cubic AlMo<sub>2</sub>W [Fm-3m]
functional: r2SCAN
ρ<sub>calc</sub>: 10.85 g/cm³
average nearest-neighbour interatomic distance: 2.715 Å
lattice parameter a: 6.271 Å
avg. NN distance at the Mo site (8 neighbors): 2.715 Å

orthorhombic Ba<sub>6</sub>S<sub>3</sub>Se<sub>5</sub>Zr [Fmm2]
functional: r2SCAN
ρ<sub>calc</sub>: 4.365 g/cm³
average nearest-neighbour interatomic distance: 2.970 Å
lattice parameter a: 12.81 Å
unit-cell parameter b: 12.95 Å
c lattice constant: 12.90 Å
average S nearest-neighbor distance: 2.620 Å

CdSiCl6 [R-3]
functional: r2SCAN
ρ<sub>calc</sub>: 3.283 g/cm³
average nearest-neighbour interatomic distance: 2.281 Å
lattice parameter a: 6.102 Å
c lattice constant: 16.62 Å
mean first-shell distance at the Cl site: 2.226 Å

trigonal HgMg<sub>2</sub>S<sub>4</sub>Zn [P3m1]
functional: HSE06
ρ<sub>calc</sub>: 4.034 g/cm³
average nearest-neighbour interatomic distance: 2.430 Å
lattice parameter a: 4.008 Å
c lattice constant: 13.10 Å
avg. NN distance at the Mg site (4 neighbors): 2.448 Å